Calculations on Nb₂Rh₃Zn (P4/mmm) with r²SCAN yield a spectral extent of optical hyperbolicity of 0.00 eV and an interband ε_2 averaged over 800–2500 nm of 31.
With r²SCAN, we obtain for BaPb₃Ti₄O₁₂ (Pmm2) a mean atomic volume of 13.1 Å³ per atom.
With r²SCAN, we obtain for Sc₂ZrZn (Imm2) an abs. cross section per particle volume (small sphere in water, 400–700 nm) of 16 μm²/μm³ and an abs. cross section per particle volume (small sphere in water, 700–1350 nm) of 5.7 μm²/μm³.
With r²SCAN, we obtain for Pd₆Cu₂Ag (P6̄m2) a Pd 4d orbital occupancy per atom of 9.4, an occupied Pd 4d band centre relative to E_F of -2.45 eV, a Cu 3d orbital occupancy per atom of 9.8, an occupied Cu 3d band centre relative to E_F of -2.09 eV, an Ag 4d orbital occupancy per atom of 9.9 and an occupied Ag 4d band centre relative to E_F of -4.46 eV.
Calculations on Ba₂LuO₄ (I4/mmm) with r²SCAN yield a K_0 of 97 GPa.
Calculations on Fe₄O₅F₃ (P1) with HSE yield a maximum absolute local magnetic moment on Fe (atomic-sphere integration) of 3.97 Bohr magnetons, a maximum absolute local magnetic moment on O (atomic-sphere integration) of 0.16 Bohr magnetons and a maximum absolute local magnetic moment on F (atomic-sphere integration) of 0.11 Bohr magnetons.
Calculations on Rb₂CeCuF₈ (P1̄) with HSE yield a maximum absolute local magnetic moment on Cu (atomic-sphere integration) of 0.80 Bohr magnetons.
Calculations on Rb₂K₂BeAs₂ (R3̄m) with r2SCAN+rVV10 yield a mean atomic volume of 35.8 Å³ per atom.
Calculations on SrAgGa (P6₃/mmc) with r²SCAN yield a principal EFG component V_zz at the Sr site of -1.76 ×10²¹ V/m², a Sr quadrupolar asymmetry parameter η_Q of 0.00, a magnitude of the Sr quadrupole coupling constant of 13.0 MHz, a Sr NQR frequency ν_NQR (highest line) of 2.17 MHz, a principal EFG component V_zz at the Ag site of 11.3 ×10²¹ V/m² and an Ag quadrupolar asymmetry parameter η_Q of 0.00.
Calculations on Ba₂MgF₆ (I4/mmm) with HSE yield a calculated VBM–CBM gap of 9.00 eV.
With r²SCAN, we obtain for Th₃Ni₅ (P6̄2m) an average Bader volume of Th of 21.9 Å^3 and an average Bader volume of Ni of 16.2 Å^3.
With r²SCAN, we obtain for Ca₈RhPd₂ (Cm) a density of states at the Fermi level of 0.54 per eV per atom.